| crystal | functional | remark | result |
|---|---|---|---|
| Ag(111) on Sr2TiO4(001) (K2NiF4 structure) | r2SCAN+rVV10 | - | metal–substrate distance 2.72 Å |
| Er3Si5 in contact with Si(111), with interfacial P | r2SCAN with HSE06 band edges | this method failed its lab check; 4f levels left out | Schottky barrier to the conduction band 0.15 eV; Schottky barrier to the valence band 0.97 eV |
| PtTe2 on Mo0.75W0.25Se2 | r2SCAN+rVV10 with HSE06 band edges | this method failed a lab check: barrier for holes | E_v(Mo0.75W0.25Se2) - E_v(PtTe2) -0.975 eV |
| ZnSnP2(100)/ZnGeAs2(100), fit 2 | HSE06 hybrid DFT | not checked against measurements | E_v(ZnSnP2) - E_v(ZnGeAs2) -0.44 eV; E_c(ZnSnP2) - E_c(ZnGeAs2) 0.24 eV |
| Co2AlSi2(01-11)/ScAl3(100) | r2SCAN+rVV10 | - | ideal work of separation 2.65 J m-2; minimum distance across the interface d_min 2.34 Å; Φ(Co2AlSi2) − Φ(ScAl3) 0.31 eV |
| Ga(010)–AlN(10−10) interface | r2SCAN+rVV10 | this method failed its lab check | ideal work of separation 1.86 J m-2; W_ad (capped at 2γ_metal) 1.86 J m-2; θ_c 66 degrees |
| Cr2AlC(0001)/ZnSiO3(100) | r2SCAN+rVV10 with HSE06 band edges | this method failed a lab check: a barrier's change between two metals on one substrate | Schottky barrier to the conduction band 1.01 eV; Schottky barrier to the valence band 4.54 eV |
| Cs2GeF6(111)/Sb2Te3(0001) | r2SCAN+rVV10 | - | ideal work of separation 0.17 J m-2; minimum distance across the interface d_min 3.50 Å; interfacial dipole energy -0.24 eV |